Simulation summary

fluorinated m-HfO2(-111), F areal density 18.3 × 10¹⁴ cm⁻², reaction Hf(OH)4* → Hf vacancy + Hf(OH)4(g) at a top Hf atom (originally bonded to 6 F; already out on the surface, 6.3 Å from its lattice site), 1.31 nm² supercell with the surface rebuilt; HSE06-D3(BJ)//r2SCAN+rVV10 (remark: not checked against measurements; a state is an ion pair, not a neutral adsorbed molecule; a state may be metastable; includes a rearrangement of the surface; the surface has many rebuilt forms, and lower ones may exist; the surface is metastable, as it has a lower form); desorption energy of the etching product 4.08 eV